Simulation summary

| Crystal | Symmetry | Case | Method | Remark | Result |
|---|---|---|---|---|---|
| reaction Co(acac)2* → Co(CH3C(O)CHC(CH2)O)(acac)* + H* on Si-terminated CoSi2(111) precovered with 2.7 acac per nm² | - | 1.49 nm² cell, acac: acetylacetonate | harmonic transition-state theory on rev-vdW-DF2 | this method missed its lab check on clean surfaces' barriers; the barrier may be far too high, as the path may not begin at the reactant's lowest pose; the surface itself rearranges; the layer rearranges into a higher form than its reference, and a lower one may exist; the search may have missed a lower arrangement of the layer; may be too fast, as any rise to the separated fragments isn't counted | log10 of the unblocked reaction probability per gas-surface encounter at 300 °C (no blocking by the layer) -14.2 |
| amorphous indium gallium zinc oxide with an atomic ratio of In:Ga:Zn = 3:2:1 | - | O atom (neighbours Ga at 1.90 Å (which has 5 O), Zn at 1.99 Å (5 O), In at 2.10 Å (6 O); 2.47 Å from the defect) at an O vacancy (charge 0; the missing O was bonded to 1 In and 2 Ga; nearest metals Ga at 1.5 Å, Ga at 1.7 Å, In at 2.7 Å, Ga at 3.3 Å and Zn at 3.6 Å) | r²SCAN ΔSCF | not checked against measurements; a learned potential made the glass | XPS chemical shift ΔEb of the O 1s level relative to its mean in the defect-free film -0.20 eV |
| RuTi | Pm-3m | Au migration by the vacancy mechanism, on Ru's site, paired with a vacancy of Ru, rich limits set by the pure elements or spontaneous vacancies, ignoring other compounds | r²SCAN | this method missed its lab check; an upper bound; diffusion in real samples may be far faster | diffusion activation energy at the equilibrium vacancy concentration under Ru-rich conditions 6.71 eV; diffusion activation energy at the equilibrium vacancy concentration under Ti-rich conditions 5.01 eV |
| rhombohedral LaAlO3 | R-3c | Mg on Al's site next to interstitial H, charge -2 | r²SCAN | - | mean QTAIM charge q(O) of 2 atoms 1.8 Å from the centre of the defect -1.47 e; mean QTAIM charge q(O) of 2 atoms 2.3 Å from the centre of the defect -1.52 e; mean QTAIM charge q(La) of 2 atoms 2.5 Å from the centre of the defect 2.04 e; mean QTAIM charge q(O) of 2 atoms 2.9 Å from the centre of the defect -1.51 e; atoms-in-molecules (AIM) charge of one aluminum atom 3.1 Å from the defect's center 2.51 e; atoms-in-molecules (AIM) charge of one aluminum atom 3.2 Å from the defect's center 2.51 e |